pristine Ru(0001), bis(1-dimethylamino-2-propoxo)copper adsorbed, supercell area of 1.57 nm² by transition-state theory on r²SCAN+rVV10 (remark: the adsorbed molecule has a nearly broken bond) → Arrhenius activation energy of molecular desorption (250 °C) 4.45 eV, log10 of the prefactor of molecular desorption in s⁻¹ (250 °C) 19.3, log10 of the rate constant of molecular desorption in s⁻¹ (150 °C) -33.8, log10 of the rate constant of molecular desorption in s⁻¹ (250 °C) -23.6, log10 of the rate constant of molecular desorption in s⁻¹ (350 °C) -16.7, log10 of the rate constant of molecular desorption in s⁻¹ (450 °C) -11.8
bare Mo(110), reaction C3H9Si* → CH3* + C2H6Si* at a full inhibitor layer of (diethylamino)trimethylsilane (bound by SiMe3(NEt2) → C4H10N* + SiC3H9*; 1.3 per nm²), 1.54 nm² cell by optB88-vdW//r²SCAN+rVV10 (remark: r2SCAN+rVV10 missed its lab check on layers' densities and losses; the products may lie far above their lowest places) → reaction energy (to the adsorbed products) 0.07 eV
a-HfO$_{2}$ (6.7 OH/nm²), reaction [CH3S]* + HfCl4 → Cl* + [CH3S]HfCl3 at a full inhibitor layer of methanethiol (bound by MeSH + OH* → CH3S* + H2O; 3.3 per nm²), less one molecule per cell,, supercell area of 1.19 nm² by ωB97M-V//r²SCAN+rVV10 (remark: not checked against measurements; from a constrained structure, not a true saddle; one patch of a glass that a learned potential made; the true top may be higher) → transition-state energy (relative to the separated reactants) -1.02 eV
bare Cu(111), reaction [C4H9S]* + TiI4 → I* + [C4H9S]TiI3 at a full inhibitor layer of butanethiol (bound by BuSH → C4H9S* + ½ H2; 6.1 per nm²), 1.48 nm² cell by optB88-vdW//r²SCAN+rVV10 (remark: not checked against measurements; a higher saddle may lie on the way; an inhibitor lifts off the surface, over an unknown barrier; includes a rearrangement of the surface; the top may be a constrained point on the way into the layer) → transition-state energy (relative to the separated reactants) 1.39 eV
pristine W(110), reaction MoO2Cl2 → MoO2Cl2* (between the inhibitors) at a full inhibitor layer of ethanol (bound by EtOH → C2H5O* + ½ H2; 6.7 per nm²), less one molecule per cell,, supercell area of 1.48 nm² by rev-vdW-DF2//r²SCAN+rVV10 (remark: not checked against measurements; the inhibitors move aside, over an unknown barrier; the reference layer relaxed to a lower form; the top may be a constrained point on the way into the layer) → transition-state energy (relative to the separated reactants) -0.15 eV
amorphous SiO2 with 4.1 OH per nm², reaction O-H* + MoCl5 → O-MoCl4* + HCl at a full inhibitor layer of phenol (bound by phenol + OH* → C6H5O* + H2O; 4.1 per nm²), less one molecule per cell,, 1.45 nm² cell, gas at 10 Pa by transition-state theory on optB88-vdW//r²SCAN+rVV10 (remark: not checked against measurements; one patch of a glass that a learned potential made; the slab has a lower form; with estimated vibrations) → log10 of the rate constant of the reaction from the adsorbed state in s⁻¹ (400 °C) -4.8
clean TiN(100), reaction Ru(cymene)(chd) → Ru(cymene)* + chd* (Ru(cymene)(chd) = (1,3-cyclohexadiene)(p-cymene)ruthenium) at a full inhibitor layer of bis(dimethylamino)dimethylsilane (bound by SiMe2(NMe2)2 → SiC4H12N* + C2H6N*; 1.1 per nm²), supercell area of 1.78 nm² by optB88-vdW//r²SCAN+rVV10 (remark: not checked against measurements; a spectator ligand has slipped on or left its metal; other bonds change too) → reaction energy (from the separated reactants to the adsorbed products) -0.11 eV
H-terminated Si$_{0.5}$Ge$_{0.5}$(100)-(2×1) (one H per dimer atom), reaction Si-H* + PH2(tBu) → Si-PH(tBu)* + H2 (PH2(tBu) = (tert-butyl)phosphine), supercell area of 1.22 nm² by optB88-vdW//r²SCAN+rVV10 (remark: not checked against measurements; one random arrangement of the alloy; the gaseous product is hardly bound there) → reaction energy (from the separated reactants to the adsorbed products) -0.16 eV
pristine Co(0001), reaction RuCp2 → Ru(C5H5)* + C5H5* (RuCp2 = bis(cyclopentadienyl)ruthenium), 0.84 nm² supercell, gas pressure 10 Pa by transition-state theory on r²SCAN+rVV10 (remark: this method missed its lab check on sticking probabilities; a higher saddle may lie on the way; crowded by its periodic images; the adsorbed molecule has a nearly broken bond) → log10 of the prefactor of the reaction from the adsorbed state in s⁻¹ (250 °C) 12.0, log10 of the rate constant of the reaction from the adsorbed state in s⁻¹ (250 °C) 3.4
Si$_{0.5}$Ge$_{0.5}$(100) (2×1) with a single Cl on each atom of every dimer versus amorphous SiO$_{2}$, 4.1 OH/nm², initial uptake of SiH3Cl with no inhibitor, P$_{prec}$ = 10 Pa by transition-state theory on ωB97M-V//r²SCAN+rVV10 (no better than guessing on published processes) (remark: r2SCAN+rVV10 missed its lab check on sticking probabilities; first steps on ideal surfaces, not a film's selectivity; one patch of a glass that a learned potential made; the limits are for a further step that takes 1 s or no time; the slab has a lower form; this approach missed its lab check on selectivity; uptake on Cl-terminated SiGe may be too low) → lower limit of log10 of the uptake rate on Cl-terminated SiGe over that on SiO2 (400 °C) -16.6, lower limit of log10 of the uptake rate on Cl-terminated SiGe over that on SiO2 (500 °C) -16.2, lower limit of log10 of the uptake rate on Cl-terminated SiGe over that on SiO2 (600 °C) -15.9, upper limit of log10 of the uptake rate on Cl-terminated SiGe over that on SiO2 (400 °C) -6.2, upper limit of log10 of the uptake rate on Cl-terminated SiGe over that on SiO2 (500 °C) -5.3, upper limit of log10 of the uptake rate on Cl-terminated SiGe over that on SiO2 (600 °C) -4.7
a-Al$_{2}$O$_{3}$ (7.2 OH/nm²), reaction SiMe2Cl2 → SiMe2Cl* + Cl* (with one of the surface's OH pulled off it and onto the Si in the product's settled form, so that the unit has no bond to the surface; SiMe2Cl2 = dichlorodimethylsilane), supercell area of 1.11 nm² by r²SCAN+rVV10 (remark: not checked against measurements; a product has no bond to the surface, and might desorb; one patch of a glass that a learned potential made; the slab has a lower form) → reaction energy (from the separated reactants to the adsorbed products, with the surface annealed) -1.40 eV